Within r2SCAN+D3, amorphous Ge<sub>25</sub>Se<sub>52.9</sub>Si<sub>8</sub>Te<sub>14.1</sub> (remark: a learned potential made the glass) is found to have a formation energy of -0.185 eV/atom.
Within r2SCAN+rVV10, amorphous SiAlO<sub>x</sub>N<sub>y</sub> (Si:Al = 73:27, O:N = 49:51) (remark: a learned potential made the glass) is found to have a density of 2.894 g/cm³, a Young's modulus of 177 GPa, a mean coordination of the cations of 4.08, a mean bond length of 1.738 Å and a formation energy of -1.97 eV/atom.
Within r2SCAN+rVV10, amorphous Hf<sub>0.72</sub>Y<sub>0.28</sub>O<sub>1.86</sub> (remark: a learned potential made the glass) is found to have a density of 8.262 g/cm³, a Young's modulus of 134 GPa, a mean coordination of the cations of 6.45, a mean bond length of 2.165 Å and a formation energy of -3.78 eV/atom.
amorphous Hf<sub>0.32</sub>La<sub>0.29</sub>Sc<sub>0.28</sub>Ta<sub>0.11</sub>O<sub>1.77</sub> was studied in r²SCAN (remark: a learned potential made the glass), where its static dielectric constant equals 22.1.